[RPA@r²SCAN] Ti₂IrRh₅ in I4/mmm: formation energy = -0.66 eV per atom
[RPA@r²SCAN] Ti₅Ta in Amm2: formation energy = 0.06 eV per atom
[MACE-MPA-0 (machine-learned potential)] TlAlPAs in Cm: formation energy = -0.17 eV per atom
[rev-vdW-DF2] AuSi4Sb2 in C2/m (remark: doubtful: it includes the strain energy of another functional's geometry): formation energy = 0.25 eV per atom
[DFT (PBEsol)] Fe₆Cu₃PdIr₂ in P4/mmm: formation energy = 0.09 eV per atom
[PET-OMat-S (machine-learned potential)] Mn2CoPd in P4/mmm: formation energy = -0.05 eV per atom
[DFT (PBEsol)] Cu₂In in Pnma: formation energy = 0.05 eV per atom [experimental value: Cu2In (η, P63/mmc): formation enthalpy -24 kJ/mol, or -0.0829 eV/atom]
[DFT (PBEsol)] Fe3Pt2Ni3 in P-4m2: formation energy = -0.13 eV per atom
[DFT (PBEsol)] Cd₃MnTe₄ in R3m: formation energy = -0.25 eV per atom
[DFT (PBEsol)] Rh₄CuAl₅ in P4/mmm: formation energy = -0.91 eV per atom
[rev-vdW-DF2] Ga₄SeS₃ in C2/m, C2/m-type order, 50% pairs of dissimilar atoms: formation energy = -0.69 eV per atom
[OFR2] SbSeBr in P3m1 (remark: doubtful: it includes the strain energy of another functional's geometry): formation energy = -0.52 eV per atom
[SevenNet-0 (machine-learned potential)] TiNbPt₁₄ in P1̄: formation energy = -0.42 eV per atom
[MS-B86bl] Sc₄SbTe₃ in P2/c (remark: doubtful: it includes the strain energy of another functional's geometry): formation energy = -1.10 eV per atom
[HSE06 hybrid DFT] CuGaClBr₃ in P1 (remark: doubtful: it includes the strain energy of another functional's geometry): formation energy = -0.92 eV per atom
[TM] U₂RhCd₈ in P4/mmm (remark: doubtful: it includes the strain energy of another functional's geometry): formation energy = 0.27 eV per atom
[TPSS] In2PbCl2Br2 in C2/m (remark: doubtful: it includes the strain energy of another functional's geometry): formation energy = -0.88 eV per atom
[MACE-MPA-0 (machine-learned potential)] Hf2ZrSe4Te2 in Cm (remark: doubtful: it includes the strain energy of another functional's geometry): formation energy = -1.18 eV per atom
[r2SCAN meta-GGA] InGaP₂ in P3m1: formation energy = -0.40 eV per atom
[PET-OMat-S (machine-learned potential)] Rh₄Co₅Ni in P6̄m2: formation energy = 0.06 eV per atom
[DFT (PBEsol)] KTlCl₂ in R3̄m: formation energy = -1.47 eV per atom
[DFT (PBEsol)] CsNa₂As in R3m: formation energy = -0.34 eV per atom
[r2SCAN meta-GGA] Nb₃MoAl₄ in P1̄ (remark: doubtful: it includes the strain energy of another functional's geometry): formation energy = -0.20 eV per atom
[MACE-MPA-0 (machine-learned potential)] SrHfSn₂O₆ in F4̄3m: formation energy = -2.49 eV per atom